Simulation summary

the gas-phase dissociative ionization e⁻ + Se(SiMe3)F → Se(SiMe3)⁺ + F + 2 e⁻ by CCSD(T)//ωB97X-D3(BJ) (remark: not checked against measurements) -> thermochemical threshold energy at 0 K 11.79 eV
a-InZnO (In:Zn = 1:3), Zn atom (bonded to 4 O; 2.35 Å from the defect) at interstitial H (charge -1; as a hydroxyl; nearest metals Zn at 2.4 Å, In at 2.5 Å, Zn at 2.6 Å, In at 2.6 Å and Zn at 2.8 Å) by HSE06 on r²SCAN geometries (remark: such values missed their lab check; a learned potential made the glass; metals trap two of the electrons, and in HSE06 such forms are almost never as stable as charge +1; includes a lasting rearrangement of the glass) -> quadrupole coupling C_Q of ⁶⁷Zn -18.0 MHz
adsorbate-free, SrO-terminated (001) slab of tetragonal SrTiO3, etch step CH2F2(g) → CH2F (on 1 O and 1 Sr) + F (on 2 Sr) (CH2F2 breaking its C-F bond), 1.21 nm² surface cell by HSE06-D3(BJ)//r²SCAN+rVV10 (remark: not checked against measurements) -> adsorption energy before reaction (negative if bound) -0.54 eV, reaction energy (from the separated reactants to the product) -2.33 eV
reaction Sc(Me-amd)3(g) + 3/2 [AlI3]2(g) + 3 H2(g) → Al3Sc(s) + 3 CH3CHNCH3(g) + 3 HCN(g) + 9 HI(g), Me-amd: N,N'-dimethylacetamidinate by rev-vdW-DF2 (remark: this method missed its lab check, putting depositions too far uphill) -> electronic reaction energy 17.78 eV, reaction free energy with each gas at 1 bar (200 °C) 10.03 eV, reaction free energy with each gas at 1 bar (300 °C) 8.63 eV, reaction free energy with each gas at 1 bar (400 °C) 7.25 eV
a Si dangling bond (backed by two O and one Si) near the interface of SiO2 on Si(001) (model 2), 0.9 Å into the amorphous SiO2 from interface 1, total charge -1, reaction: Si-H + H in a bond of the channel → bare Si + H2 by HSE06 (remark: one path at one site in one model; the bonds that change differ from those named; an end point may not be fully relaxed; the path dips below its end; this method missed its lab check) -> reaction energy (final less initial state) 0.86 eV
gaseous ZnEtBr, name: bromo(ethyl)zinc by ωB97M-V//ωB97X-D3(BJ) (remark: not checked against measurements) -> adiabatic ionization energy 9.38 eV, adiabatic electron affinity 0.29 eV, anion vertical detachment energy 1.32 eV
P42/nmc-phase Hf0.5Zr0.5O2 whose cation sites are 6.25% Sc and whose O sites are 1.56% vacant, the vacancies compensating the dopant, polar-phase (111) in-plane lattice, ε_∥ = -2%, this phase in its lowest-energy epitaxial orientation, single quasirandom Hf15Zr15Sc2O63 supercell by r²SCAN+rVV10 (remark: not checked against measurements; the tetragonal cell is distorted, and is tetragonal only on average) -> mean optical permittivity 4.84
In-Ga-Zn oxide (amorphous, 1:2:1 metal atomic ratio), O atom (bonded to 1 In and 2 Ga; 2.78 Å from the defect) at an O vacancy holding one H (charge -1; as H on metal; the missing O was bonded to 1 In, 2 Ga and 1 Zn; nearest metals Zn at 1.8 Å, In at 2.2 Å, Ga at 2.4 Å, Ga at 3.1 Å and Zn at 3.4 Å) by LAK on r²SCAN geometries (remark: such values missed their lab check; a learned potential made the glass; it may ionize in a larger cell; metals trap two of the electrons, and in HSE06 such forms are almost never as stable as charge +1) -> quadrupole coupling C_Q of ¹⁷O 5.08 MHz
gas-phase reaction Zr(NMe2)4(C2H4) → Zr(NMe2)4 + C2H4 by r²SCAN-D4//PBE0-D3(BJ) (remark: not checked against measurements; a ligand is only loosely held) -> bond dissociation enthalpy at 298 K 11.5 kJ/mol
amorphous InGaZnO4 (a-InGaZnO4), Zn atom (neighbours O at 1.86, 1.88 and 1.98 Å; nearest metal Zn at 2.89 Å; 2.18 Å from the defect) at an O vacancy (charge +1; the missing O was bonded to 2 In, 1 Ga and 1 Zn; nearest metals Zn at 2.2 Å, In at 2.2 Å, In at 2.4 Å, Ga at 2.8 Å and Zn at 3.2 Å) by r2SCAN (remark: not checked against measurements; a learned potential made the glass; it may ionize in a larger cell; the isotropic part lacks core polarization; this form is never the stable one in HSE06) -> isotropic ⁶⁷Zn hyperfine coupling 36.4 MHz, principal ⁶⁷Zn hyperfine value (smallest in size) 32.2 MHz, principal ⁶⁷Zn hyperfine value (middle in size) 35.0 MHz, principal ⁶⁷Zn hyperfine value (largest in size) 42.1 MHz
polar orthorhombic (Pca21) Hf0.5Zr0.5O2 with Sm on 6.25% of the cation sites and compensating vacancies on 1.56% of the O sites, zero stress, single Hf15Zr15Sm2O63 SQS, single domain, axis 1 ∥ long axis, axis 3 ∥ P (fluorite reference) by HSE06 (remark: not checked against measurements) -> piezoelectric constant e33 -1.32 C/m², piezoelectric constant e31 -1.73 C/m², piezoelectric constant e32 -1.57 C/m², piezoelectric constant e15 -0.30 C/m², piezoelectric constant e24 0.55 C/m²
In-Ga-Zn oxide (amorphous, 1:3:6 metal atomic ratio), O atom (bonded to 1 In and 3 Zn at 1.94 to 2.09 Å), melt-quench model no. 3, without defects by HSE06 on r²SCAN geometries (remark: such values missed their lab check; a learned potential made the glass) -> quadrupole coupling C_Q of ¹⁷O 2.31 MHz
Ge4Se3S in P-1, As on Ge's site, an ordered alloy, on the 2i site with 1 S + 2 Se neighbours at a mean 2.53 Å by DD-RSH-CAM (remark: this method missed its lab check) -> highest stable charge 1 e, lowest stable charge -1 e
polar orthorhombic (Pca21) HfO2 with B on 12.5% of the cation sites and compensating vacancies on 3.12% of the O sites, zero external stress, single Hf28B4O62 SQS cell, lowest-lying free (unconstrained) switching path found, 32-f.u. cell by HSE06 on r²SCAN+rVV10 geometries (remark: the saddle is unconfirmed) -> computed band gap (at the transition state) 5.59 eV
InN in P63mc, Zn on In's site at the inversion domain boundary of the type IDB* on (10-10), charge -1 by r2SCAN (remark: not checked against measurements) -> segregation energy (on the site nearest the fault plane, negative if bound) -0.060 eV
gas-phase electron-impact dissociative ionization Fe(CO)4(OH2) + e⁻ → H2O⁺ + Fe(CO)4 + 2e⁻ by PBE0-D3(BJ)//ωB97X-D3(BJ) (remark: not checked against measurements; the double hybrid and the other functionals disagree; a ground state's spin is unsure) -> thermochemical threshold energy at 0 K 12.69 eV